DD-r2SCAN run on wurtzite GaN, hydrogen–oxygen complex (H_i–O_N), total magnetic moment 1 μB for q = +1 and 0 μB for q = 0, metastable configuration at q = +1 (remark: one charge is never the lowest (negative U); the pair isn't bound at some charges; such values missed their lab check) finished: PL band width W(0 K) for electron capture by the +1 state = 0.59 eV
DD-r2SCAN run on 4H-SiC (No. 186), vacancy–nitrogen complex (V_C–N_C), one C(h) and one C(k) site, total magnetic moment 0 μB in charge state +1 and 1 μB in charge state 0, metastable configuration for charge 0 (remark: a lower electronic state was found; such values missed their lab check) finished: PL band width W(0 K) for electron capture by the +1 state = 0.32 eV, luminescence band width at 0 K for capture of a hole by the defect with charge 0 = 0.38 eV
HISS run on monoclinic ZrO2 (P21/c), Cu on Zr's site, net spin 1 μB at charge 0 and 0 μB at charge -1 (remark: the spin is unsure; a lower electronic state was found; such values missed their lab check) finished: PL band width W(0 K) for electron capture by the 0 state = 0.62 eV
r2SCAN meta-GGA run on wurtzite AlN (P63mc), Mg on Al's site next to a vacancy of Al, net spin 2 μB at charge 0 and 3 μB at charge -1 (remark: the spin is unsure; may be a broken-symmetry spin state; such values missed their lab check) finished: PL band width W(0 K) for electron capture by the 0 state = 0.43 eV
HSE06 hybrid DFT run on alpha-Al2O3 (R-3c), Y on Al's site next to a vacancy of O, net spin 0 μB at charge +2 and 1 μB at charge +1, in a metastable form at charge +1 (remark: such values missed their lab check) finished: PL band width W(0 K) for electron capture by the +2 state = 0.74 eV, luminescence band width at 0 K for capture of a hole by the defect with charge +1 = 0.75 eV
HISS run on monoclinic HfO2 (No. 14), tin–carbon complex (Sn_Hf–C_O), O site with Hf coordination number 3 and average bond distance 2.08 Å, supercell moment 2 μB for charge 0, 1 μB for charge -1, metastable atomic arrangement for charge -1 (remark: one charge is never the lowest (negative U); the spin is unsure; the host also self-traps holes; such values missed their lab check) finished: luminescence band width at 0 K for capture of a hole by the defect with charge -1 = 0.52 eV
HISS run on Si-I, manganese–gold complex (Mn_i–Au_Si), total magnetization (μB): 3 for q = +1, 4 for q = 0 (remark: may be a broken-symmetry spin state; such values missed their lab check) finished: PL band width W(0 K) for electron capture by the +1 state = 0.11 eV, luminescence band width at 0 K for capture of a hole by the defect with charge 0 = 0.11 eV